{"formula": "AlInTe3", "sg": "No. 160", "xc": "rev-vdW-DF2", "formation enthalpy [eV/atom]": -0.34}